Formula; System; Theory; Remark; Energy of the segregated solute minus that of the solute on a substitutional site in bulk W [eV]
bcc W symmetric tilt Σ9 (221)/[1-10] GB with Si solute; substituting on the most compressed W site, one solute atom per 0.90 nm²; r2SCAN meta-GGA; this method missed its lab check; -0.71